Computed values

- low-density a-InGaZnO<sub>4</sub> (ρ = 5.24 g/cm³), O atom (bonded to 1 In, 1 Ga and 1 Zn; 2.90 Å from the defect) at interstitial H (charge -1; as H on metal; nearest metals Zn at 1.6 Å, Zn at 1.7 Å, In at 3.3 Å, Zn at 3.4 Å and Zn at 3.4 Å): HSE06 on r2SCAN geometries (remark: such values missed their lab check; a learned potential made the glass; usually not the lowest form at this charge) ¹⁷O NMR quadrupolar coupling parameter C_Q 5.53 MHz